DFT results

Calculations on BaNb7O9 (space group P4/mmm, no. 123) (cell and coordinates from the r²SCAN meta-GGA) with r2SCAN + SOC yield an areal ballistic conductance for transport normal to the (001) plane of 0.123 ×10¹⁵ S/m², an areal ballistic conductance for transport normal to the (100) plane of 0.333 ×10¹⁵ S/m², an areal ballistic conductance for transport normal to the (110) plane of 0.317 ×10¹⁵ S/m², an areal ballistic conductance for transport normal to the (101) plane of 0.317 ×10¹⁵ S/m² and an areal ballistic conductance for transport normal to the (111) plane of 0.311 ×10¹⁵ S/m². With RPBE ΔSCF on r2SCAN+rVV10 geometries, we obtain for a surface Ru atom (bonded to 6 Al and 4 Ru, and to Si of the adsorbate; 0.1 Å above the adsorbate-free surface's top heavy atom) beside intact adsorbed SiH3 on clean (110)-oriented RuAl surface (areal coverage of 1.00 per square nanometer) (remark: its lab check passed, but had no case like this; partly dissociated, with a bond stretched by over 18%; its calibration, in a metal, may not carry over; at best metastable, as a reacted form is lower) a Ru 3d5/2 BE (vs. EF, one-point calibration to experiment) of 278.84 eV. Calculations on C on Si's site next to F on C's site in 4H-SiC (space group P63mc) (4H polytype, charge +3, on the Si site with 4 C at 1.88 to 1.89 Å and the C site with 4 Si at 1.88 to 1.90 Å, atom: Si with 3 C at 1.82 to 1.83 Å and 1 F at 1.95 Å, 2.0 Å from the defect) with r2SCAN ΔSCF (remark: such values missed their lab check; the frozen core may make Si's shifts 10 to 20% too large) yield a Si 2p binding energy shift with respect to the corresponding site in the pristine bulk of 2.19 eV, a Si 2p core-level shift with respect to the site-averaged pristine bulk value of 2.17 eV, an initial-state component of the silicon 2p XPS chemical shift, referenced to the same crystallographic site in the defect-free host of 2.12 eV and a core-hole screening component of the silicon 2p XPS chemical shift vs. the same crystallographic site in the defect-free crystal of 0.07 eV. With RPBE on r2SCAN geometries, we obtain for W migration by the vacancy mechanism in TaSi2 (space group P6222) (on Ta's site, paired with a vacancy of Ta) (remark: the same calculation in r2SCAN missed its lab check; a lower path may be missing) an activation energy for diffusion with a frozen-in vacancy concentration of 5.30 eV.